{"compound": "amorphous SiO2 with 4.1 OH per nm²", "system": "reaction [CO2]H* + RuO4 → [CO2]ORuO2(OH)* at a full inhibitor layer of HCOOH (bound by HCOOH + OH* → CHO2* + H2O; 4.1 per nm²), 1.45 nm² cell, gas at 10 Pa", "method": "transition-state theory on rev-vdW-DF2//r2SCAN+rVV10", "remark": "not checked against measurements; an unconfirmed saddle; one patch of a glass that a learned potential made; the slab has a lower form; with estimated vibrations", "log10 of net reaction events per site per second at 150 °C, disregarding competing reactions": -3.1, "log10 of net reaction events per site per second at 250 °C, disregarding competing reactions": -2.6, "log10 of net reaction events per site per second at 350 °C, disregarding competing reactions": -2.2}
{"compound": "a-Si3N4 with 4.3 NH2/nm² and 4.3 NH/nm²", "system": "reaction [C6H4N3]* + MoCl5 → Cl* + [C6H4N3]MoCl4 at a full inhibitor layer of benzotriazole (bound by benzotriazole + NH2* → C6H4N3* + NH3; 3.4 per nm²), A = 1.16 nm², P = 10 Pa", "method": "transition-state theory on rev-vdW-DF2//r2SCAN+rVV10", "remark": "not checked against measurements; from a constrained structure, not a true saddle; its edge-sharing tetrahedra may be unusually reactive; one patch of a glass that a learned potential made; the slab has a lower form; with estimated vibrations", "log10 of net reaction events per site per second at 250 °C, disregarding competing reactions": -9.3, "log10 of net reaction events per site per second at 400 °C, disregarding competing reactions": -7.7, "log10 of net reaction events per site per second at 550 °C, disregarding competing reactions": -6.6}
{"compound": "bare Ru(0001)", "system": "reaction Ru(tmm)(CO)3 → Ru(tmm)(CO)2* + CO* (Ru(tmm)(CO)3 = tricarbonyl(trimethylenemethane)ruthenium) at a full inhibitor layer of C6H6 (bound by C6H6 → C6H6*; 2.5 per nm²), 1.57 nm² cell, gas at 10 Pa", "method": "transition-state theory on optB88-vdW//r2SCAN+rVV10", "remark": "not checked against measurements; from a constrained structure, not a true saddle; includes a rearrangement of the surface; the inhibitors move aside, over an unknown barrier; the top may be a constrained point on the way into the layer; with estimated vibrations", "log10 of net reaction events per site per second at 150 °C, disregarding competing reactions": -9.1, "log10 of net reaction events per site per second at 250 °C, disregarding competing reactions": -7.6, "log10 of net reaction events per site per second at 350 °C, disregarding competing reactions": -6.4}
{"compound": "hydroxylated monoclinic ZrO2(-111) with 4.5 bridging OH nm⁻²", "system": "reaction MoCl5 → MoCl4* + Cl* at a full inhibitor layer of acetylacetone (enol) (bound by Hacac + OH* → C5H7O2* + H2O; 3.0 per nm²), less one molecule per cell,, A = 1.33 nm², P = 10 Pa", "method": "transition-state theory on HSE06-D3(BJ)//r2SCAN+rVV10", "remark": "not checked against measurements; an unconfirmed saddle; the product can fall back, so it assumes a further step that takes 1 s; the reference layer relaxed to a lower form; with estimated vibrations", "log10 of net reaction events per site per second at 250 °C, disregarding competing reactions": 4.1, "log10 of net reaction events per site per second at 400 °C, disregarding competing reactions": 3.9, "log10 of net reaction events per site per second at 550 °C, disregarding competing reactions": 1.0}